BN (F-43m), interstitial Zn, neutral by DFT-HSE06 (remark: from a small supercell, whose images affect the defect strongly) -> distance from Zn to N (the 4th nearest N) 1.83 Å, stretching force constant between Zn and N (the 4th nearest N) 17.0 eV/Å²